Simulation summary

Calculations on Ag2Ga2TeSe3 (C2) with r²SCAN+SOC (remark: The undoped crystal's own electrons and holes change the coefficient by 10 μV/K or more up to 10¹⁸ per cm³ at 900 K, and the second set's often at heavier doping and lower temperature too. Those values hang on the gap, and on giving electrons and holes the same relaxation time. r2SCAN usually makes a gap too narrow. HSE06 gives these bands a gap of 1.29 eV) yield an intrinsic Seebeck coefficient at 600 K with DOS scattering of -657 μV/K and an intrinsic Seebeck coefficient at 900 K with DOS scattering of -428 μV/K. Calculations on Ga1 Rh2 Sb1 Ta2 (I4̄2d, tetragonal) with HSE06+SOC yield an intrinsic Seebeck coefficient at 600 K with DOS scattering of -859 μV/K and an intrinsic Seebeck coefficient at 900 K with DOS scattering of -656 μV/K. Calculations on BaIrIn4 (Pmma) with HSE06+SOC yield an intrinsic Seebeck coefficient at 300 K with DOS scattering of -18 μV/K, an intrinsic Seebeck coefficient at 600 K with DOS scattering of -23 μV/K and an intrinsic Seebeck coefficient at 900 K with DOS scattering of -25 μV/K. With HSE06+SOC, we obtain for Hf1 Mg1 Pt2 Sb2 (I4̄2d, tetragonal) an intrinsic Seebeck coefficient at 300 K with DOS scattering of -112 μV/K, an intrinsic Seebeck coefficient at 600 K with DOS scattering of -68 μV/K and an intrinsic Seebeck coefficient at 900 K with DOS scattering of -43 μV/K.